Computed values

Calculations on Ca2WO5 (C2/c) with DFT (r2SCAN) yield a mass density of 5.78 g/cm3 and a cohesive energy (E_coh) of 6.25 eV atom⁻¹. With DFT (r2SCAN), we obtain for K2Li2SiSe4 (Ibam) a mass density of 3.15 g/cm3, an energy relative to the most stable decomposition products of -14 meV/atom and a cohesive energy (E_coh) of 3.43 eV atom⁻¹. With DFT (PBEsol), we obtain for CaZrB4 (P6/mmm) a mass density of 4.40 g/cm3 and a total density of states (TDOS) at EF of 0.30 per eV per atom. With optB86b-vdW, we obtain for AuSiP (R3m) a mass density of 6.98 g/cm3 and an energy relative to the most stable decomposition products of -81 meV/atom. Calculations on LiAs (lithium monoarsenide) (P212121) with DFT (r2SCAN) yield a mass density of 3.65 g/cm3, an energy relative to the most stable decomposition products of 8 meV/atom and a cohesive energy (E_coh) of 2.79 eV atom⁻¹. Experimentally, LiAs (monoclinic, P21/c) has a density of 3.77 g/cm³ (X-ray). With DFT (r2SCAN), we obtain for L21-Ni2TiAl a mass density of 6.39 g/cm3, an energy relative to the most stable decomposition products of -53 meV/atom, a cohesive energy (E_coh) of 5.03 eV atom⁻¹ and a total density of states (TDOS) at EF of 0.83 per eV per atom. In experiments on it, the density is 6.38 g/cm³ (DO3). Calculations on ZrCoAl (P-62m) with DFT (r2SCAN) yield a mass density of 6.25 g/cm3, an energy relative to the most stable decomposition products of 17 meV/atom, a cohesive energy (E_coh) of 5.18 eV atom⁻¹ and a total density of states (TDOS) at EF of 0.70 per eV per atom. With DFT (r2SCAN), we obtain for LaThB2N2 (Amm2) a mass density of 8.45 g/cm3, a cohesive energy (E_coh) of 6.60 eV atom⁻¹ and a total density of states (TDOS) at EF of 0.185 per eV per atom. With DFT (r2SCAN), we obtain for FeTe (Amm2) a mass density of 7.06 g/cm3, an energy relative to the most stable decomposition products of 192 meV/atom and a total density of states (TDOS) at EF of 0.65 per eV per atom. Measurements on FeTe (P4/nmm) find a density of 6.8 g/cm³. Calculations on Li2TbIn (Fm-3m) with DFT (PBEsol) yield a mass density of 6.14 g/cm3 and a total density of states (TDOS) at EF of 0.23 per eV per atom. Calculations on RbIn4P2 (I4/mmm) with DFT (PBEsol) yield a mass density of 4.65 g/cm3 and a total density of states (TDOS) at EF of 0.38 per eV per atom. Calculations on LaNiAsN (P-6m2) with DFT (r2SCAN) yield a mass density of 7.36 g/cm3, a cohesive energy (E_coh) of 4.81 eV atom⁻¹ and a total density of states (TDOS) at EF of 0.855 per eV per atom. With r2SCAN+rVV10, we obtain for BaZnPo2 (I4/mcm) a mass density of 7.71 g/cm3, an energy relative to the most stable decomposition products of 52 meV/atom and a cohesive energy (E_coh) of 3.22 eV atom⁻¹. Calculations on Cd2SeCl2 (I-4m2) with r2SCAN+rVV10 yield a mass density of 4.57 g/cm3 and a cohesive energy (E_coh) of 2.67 eV atom⁻¹. With DFT (r2SCAN), we obtain for La2Ir2In (P4/mbm) a mass density of 10.84 g/cm3, an energy relative to the most stable decomposition products of 77 meV/atom, a cohesive energy (E_coh) of 5.61 eV atom⁻¹ and a total density of states (TDOS) at EF of 0.45 per eV per atom. With DFT (PBE), we obtain for YRu2Si2 (I4/mmm) a mass density of 6.89 g/cm3, an energy relative to the most stable decomposition products of -152 meV/atom, a cohesive energy (E_coh) of 6.26 eV atom⁻¹ and a total density of states (TDOS) at EF of 0.48 per eV per atom. Calculations on Ca3PdO4 (Cmmm) with r2SCAN+rVV10 yield a mass density of 4.50 g/cm3, an energy relative to the most stable decomposition products of 77 meV/atom and a cohesive energy (E_coh) of 5.38 eV atom⁻¹. With HSE06+D3, we obtain for InGaTe2 (I4/mcm) a mass density of 6.61 g/cm3 and an energy relative to the most stable decomposition products of 37 meV/atom. Calculations on MgTiH4 (P4/mmm) with DFT (r2SCAN) yield a mass density of 2.64 g/cm3, an energy relative to the most stable decomposition products of 44 meV/atom, a cohesive energy (E_coh) of 2.98 eV atom⁻¹ and a total density of states (TDOS) at EF of 0.01 per eV per atom. Calculations on Li2Si(CN2)3 (P63/mcm) with DFT (r2SCAN) yield a mass density of 2.31 g/cm3 and a cohesive energy (E_coh) of 5.34 eV atom⁻¹. Calculations on Lu3MnPd8Sn4 (Pm-3m) with DFT (r2SCAN) yield a mass density of 10.99 g/cm3, an energy relative to the most stable decomposition products of 13 meV/atom, a cohesive energy (E_coh) of 4.67 eV atom⁻¹ and a total density of states (TDOS) at EF of 0.41 per eV per atom. Calculations on KAg3TiSe4 (P-43m) with r2SCAN+rVV10 yield a mass density of 4.72 g/cm3 and a cohesive energy (E_coh) of 3.65 eV atom⁻¹. With DFT (r2SCAN), we obtain for RbNa5B6O12 (C2) a mass density of 2.67 g/cm3, an energy relative to the most stable decomposition products of 28 meV/atom and a cohesive energy (E_coh) of 5.63 eV atom⁻¹. Calculations on CsTaWN4 (P31c) with DFT (r2SCAN) yield a mass density of 6.11 g/cm3 and a cohesive energy (E_coh) of 5.99 eV atom⁻¹. Calculations on LiGa2Al2 (I4/mmm) with DFT (r2SCAN) yield a mass density of 3.59 g/cm3, an energy relative to the most stable decomposition products of 17 meV/atom, a cohesive energy (E_coh) of 3.04 eV atom⁻¹ and a total density of states (TDOS) at EF of 0.17 per eV per atom. Calculations on BaPtSnO4 (Pnma) with DFT (r2SCAN) yield a mass density of 7.38 g/cm3, an energy relative to the most stable decomposition products of 93 meV/atom and a cohesive energy (E_coh) of 5.01 eV atom⁻¹. With DFT (r2SCAN), we obtain for ReGaAl2 (P42/mnm) a mass density of 7.01 g/cm3, a cohesive energy (E_coh) of 4.54 eV atom⁻¹ and a total density of states (TDOS) at EF of 0.456 per eV per atom. Calculations on ordered MgTe0.75S0.25 (Pmm2) with r2SCAN+rVV10 yield a mass density of 3.51 g/cm3, an energy relative to the most stable decomposition products of 44 meV/atom and a cohesive energy (E_coh) of 3.38 eV atom⁻¹. With DFT (r2SCAN), we obtain for Ra2LuAsO6 (Fm-3m) a mass density of 9.46 g/cm3 and a cohesive energy (E_coh) of 5.44 eV atom⁻¹. With r2SCAN+rVV10, we obtain for TaGe2 (tantalum digermanide) (Pnma) a mass density of 10.82 g/cm3, an energy relative to the most stable decomposition products of 57 meV/atom, a cohesive energy (E_coh) of 5.67 eV atom⁻¹ and a total density of states (TDOS) at EF of 0.40 per eV per atom. In experiments on TaGe2 (CrSi2 type, P6222), the density is 11.28 g/cm³ (pycnometric). Calculations on ZrTi2S6 (C2/m) with r2SCAN+rVV10 yield a mass density of 3.41 g/cm3, an energy relative to the most stable decomposition products of 14 meV/atom and a cohesive energy (E_coh) of 5.40 eV atom⁻¹. Calculations on KCuPtS3 (Cmcm) with DFT (r2SCAN) yield a mass density of 5.31 g/cm3, an energy relative to the most stable decomposition products of 103 meV/atom, a cohesive energy (E_coh) of 3.82 eV atom⁻¹ and a total density of states (TDOS) at EF of 0.34 per eV per atom.